First-principles data

crystal; space group; system; functional; result
Be6GeO8; I-42m; temperature: 300; r²SCAN; "r2SCAN-BTE phonon thermal conductivity at room temperature, maximised over all directions 76.86 W/(m·K); mean κ_lat at room temperature with no phonon–isotope scattering (r2SCAN phonon BTE) 73.50 W/(m·K); 4ph scattering rate Γ_4ph normalised by the total rate for heat-carrying modes at room temperature (BTE with r2SCAN force constants) 1.9 %; phonon mean-free-path at a normalised accumulated thermal conductivity of 0.5 at room temperature (Peierls–Boltzmann equation, r²SCAN) 140.2 nm; a-axis lattice thermal conductivity at room temperature (r2SCAN, phonon BTE) 76.86 W/(m·K); phonon thermal conductivity along b at room temperature from r²SCAN Boltzmann transport calculations 76.86 W/(m·K)"
Mg2HfTi2C2O3; R-3m; -; r²SCAN; "modulus of elasticity in shear 133 GPa; elastic modulus 327 GPa"
tetragonal InAl4N5; #119; -; r²SCAN; "modulus of elasticity in shear 107 GPa; elastic modulus 272 GPa"
hexagonal YAl3N4; #186; -; r²SCAN; cell volume per atom 12.1 Å³ per atom